compound & space group & system & expt. & functional & E_form [eV atom⁻¹] \\
\hline
Fe4CoAl5 & P4/mmm & - & - & r2SCAN & -0.29 \\
Ag40ZrSi7O32 & #8 & - & - & r2SCANh & -1.01 \\
SrCuScTe3 & #63 & - & - & r2SCAN & -1.30 \\
TaZn8GaSi6Sb16 & #82 & treated as non-magnetic & - & HSEsol & 0.03 \\
Ti6Al2C & #225 & treated as non-magnetic & - & r2SCAN & -0.44 \\
TaAg8Ge7Si8P24 & #8 & - & - & r2SCAN & -0.08 \\
Zn2GeSiP4 & I-4 & - & - & r2SCAN+rVV10 & -0.34 \\
Ca3NCl3 & P21/m & - & - & r2SCAN & -2.20 \\
BaZn2(AsO4)2 & #14 & - & - & r2SCAN & -1.89 \\
Sc15NbGe32 & #8 & - & - & r2SCAN & -0.56 \\
nickeline (NiAs) & #194 & - & formation enthalpy = -72 kJ/mol (hexagonal, 298 K) & r2SCAN & -0.30 \\
VIr2 & #141 & - & - & r2SCAN & -0.54 \\
CaMg2F6 & C2/m & - & - & r2SCAN & -3.93 \\
TiV2C2 & #166 & - & - & r2SCAN & -0.74 \\
SrAg9Zn2 & I41/amd & - & - & r2SCAN & -0.11 \\
ilmenite CdSnO3 & - & - & - & HSE06 & -1.46 \\
K16LuBi7Cl40 & #8 & - & - & HSEsol & -1.72 \\
monoclinic ThC2 & - & - & formation enthalpy = -117.2 kJ/mol (monoclinic, 298 K) & r2SCAN+rVV10 & -0.40 \\
tetragonal rutile SnO2 & - & - & formation enthalpy = -580.7 kJ/mol (tetragonal, 298 K) & r2SCAN+rVV10 & -1.95 \\
CeSbTe & Pnma & - & - & r2SCAN+rVV10 & -1.39 \\
Pd3CuGa & #63 & - & - & r2SCAN & -0.45 \\
FeCo5Ga4 & P4/mmm & - & - & r2SCAN & -0.20 \\
Li9Mn7O16 & #2 & - & - & r2SCAN+U & -2.16 \\
Co5Si3 & #193 & - & - & r2SCAN & -0.31 \\